ZrTiS4 (space group I-4) by LDA+SOC → harmonic mean of the directional hole effective masses 2.009 mₑ
ScSiGeTaO8 (space group I-4m2), +0.8% biaxial strain in the (001) plane by r²SCAN+rVV10 → harmonic mean of the directional hole effective masses 2.906 mₑ
tetragonal Li2CN2 (space group I4/mmm), -0.5% biaxial strain in the (001) plane by r2SCAN → harmonic mean of the directional hole effective masses 1.150 mₑ, strain energy per atom 0.213 meV atom⁻¹, average in-plane stress (tensile positive) -0.354 GPa
tetragonal CTe2 (space group P42/mnm) by HSE12s (remark: doubtful) → harmonic mean of the directional hole effective masses 0.743 mₑ
hexagonal BN (space group P-6m2) by LDA (remark: doubtful) → harmonic mean of the directional hole effective masses 0.898 mₑ
cubic NaPb4Ta3O12 (space group Im-3m) by LDA (remark: doubtful) → harmonic mean of the directional hole effective masses 0.588 mₑ
LiNbO3-type ZnSnO3 (space group R3c), +1.5% biaxial strain in the (11-20) plane by PBEsol → harmonic mean of the directional hole effective masses 2.122 mₑ, strain energy per atom 4.066 meV atom⁻¹, average in-plane stress (tensile positive) 4.022 GPa
orthorhombic Cd2Mg3S3Se2 (space group Imm2), +1.6% biaxial strain in the (010) plane, other dimensions held by PBEsol → harmonic mean of the directional hole effective masses 0.470 mₑ, strain energy per atom 4.371 meV atom⁻¹, average in-plane stress (tensile positive) 1.864 GPa
trigonal SrNb2S6 (space group P-31m) by PBEsol → harmonic mean of the directional hole effective masses 0.499 mₑ, elastic stiffness c11 86.55 GPa, elastic stiffness c12 60.16 GPa, elastic stiffness c13 28.93 GPa, elastic stiffness c33 31.11 GPa
monoclinic NaAl2S3I (space group Cm) by vdW-DF-C09 (remark: doubtful) → harmonic mean of the directional hole effective masses 0.743 mₑ
montroydite (HgO) (space group Pnma), -0.75% uniaxial strain along [100] by r²SCAN+D3(BJ) (remark: doubtful) → harmonic mean of the directional hole effective masses 1.245 mₑ
H2InCl5 (space group P1) by r²SCAN+D3(BJ) → harmonic mean of the directional hole effective masses 1.816 mₑ